Simulation summary

Compound  Space group  System  Method  Computed energy band gap [eV]  experiment
Ca2PbBr6  P-31m  -  HSE  4.54  -
Sc6Cu5Zn  Cmmm  (010) surface, 13.7 Å film  SG4  0.00  -
BiNiIn  F-43m, no. 216  (110) slab, t<sub>film</sub> = 6.7 Å  DFT-LDA  0.00  -
IrMo  P4/mmm, no. 123  (110) slab, t<sub>film</sub> = 9.7 Å  r2SCAN+D3(BJ)-ATM  0.00  bulk IrMo (Pmma): band gap 0 eV (a metal, no gap)
AgBaSbSe<sub>3</sub>  P2<sub>1</sub>/m, no. 11  (110) slab, t<sub>film</sub> = 11.3 Å  rev-vdW-DF2  1.16  -
Pb<sub>2</sub>BaF<sub>5</sub>I  P4/nmm, no. 129  (100) slab, t<sub>film</sub> = 6.0 Å  HISS  4.58  -
Ni<sub>4</sub>Rh  I4/mmm, no. 139  (110) slab, t<sub>film</sub> = 3.6 Å  r²SCAN  0.00  -
HfTaGaC  P-3m1  (11-20) surface, 7.9 Å film  r2SCAN+SOC  0.00  -
VCsN<sub>2</sub>  Fd-3m, no. 227  -  optB86b-vdW  0.53  -
BiMg<sub>4</sub>Li<sub>4</sub>As<sub>3</sub>  P-43m, no. 215  -  DD-r2SCANH  1.50  -
CdPb<sub>4</sub>Te<sub>5</sub>  Immm, no. 71  -  r2SCANh  0.65  -
GaAgSc  P-62m, no. 189  (10-10) slab, t<sub>film</sub> = 12.8 Å  HSE  0.00  -
AlNb<sub>4</sub>SiC<sub>2</sub>  P-6m2, no. 187  -  GGA-PBEsol  0.00  -
AlGaB<sub>2</sub>P<sub>4</sub>  Cm, no. 8  (010) slab, t<sub>film</sub> = 5.2 Å  optB88-vdW  0.00  -
Co5Si  P4/mmm  (110) surface, 3.6 Å film  HSE  0.00  -
SbS2  C2/m  -  r2SCAN+D3(BJ)  0.94  -
BaI<sub>4</sub>  P-1, no. 2  (100) slab, t<sub>film</sub> = 11.5 Å  GGA-PBEsol  1.54  -
NiTa<sub>4</sub>P  P4/mcc, no. 124  -  optB86b-vdW  0.00  -
D022 Ni<sub>3</sub>Mo  I4/mmm, no. 139  -  vdW-DF3-opt2  0.00  -
SnAgYTe<sub>3</sub>  P2<sub>1</sub>/m, no. 11  (100) slab, t<sub>film</sub> = 8.5 Å  HISS+SOC  1.13  -
InAgMg<sub>2</sub>Se<sub>4</sub>  Cm, no. 8  -  HSE  1.14  -
V<sub>5</sub>Si  Cmmm, no. 65  -  MVS  0.00  -
Pb<sub>5</sub>S<sub>2</sub>SeTe<sub>2</sub>  Imm2, no. 44  (010) slab, t<sub>film</sub> = 6.2 Å  GGA-PBEsol  1.16  -
Ni<sub>2</sub>SrGe<sub>2</sub>  I4/mmm, no. 139  (101) slab, t<sub>film</sub> = 3.8 Å  PBEsol+DMFT  0.00  bulk Ni2SrGe2 (ThCr2Si2 type, I4/mmm): band gap 0 eV (a metal, no gap)
Ir<sub>5</sub>Hf<sub>3</sub>  Pbam, no. 55  -  HSE  0.00  -
TlNa<sub>2</sub>As  P2<sub>1</sub>/m, no. 11  -  HSE  0.53  -
MgAgCu2  I-4m2  (100) surface, 9.6 Å film  HSE  0.00  -
IrTiSc  -  film with its surfaces parallel to the (001) planes, film thickness ~8 Å, plane indexed on the ordered lattice  HSEsol  0.00  -
In<sub>2</sub>Rh  P-62m, no. 189  (10-10) slab, t<sub>film</sub> = 6.4 Å  GGA-PBEsol  0.00  -
Ag<sub>2</sub>BaTe<sub>2</sub>  Pnma, no. 62  -  HSE  1.55  -
Ni<sub>2</sub>Co<sub>3</sub>Ru<sub>2</sub>  Cm, no. 8  (010) slab, t<sub>film</sub> = 7.1 Å  HSE  0.00  -
V<sub>3</sub>Ti<sub>2</sub>C<sub>4</sub>  C2/m, no. 12  (001) slab, t<sub>film</sub> = 12.7 Å  HSE  0.00  -